DFT results

Calculations on aqueous-phase [NiF(H₂O)₅]2+ (octahedral, doublet) with ωB97M-V/SMD//B3LYP-D4 with no outer waters yield an intrinsic atomic orbital charge on Ni of 1.65 e, an intrinsic atomic orbital charge on the F ligand of -0.58 e, a mean intrinsic atomic orbital charge per water ligand of 0.19 e, an intrinsic atomic orbital charge on the most positive H of 0.463 e and a spin population on Ni of 0.90.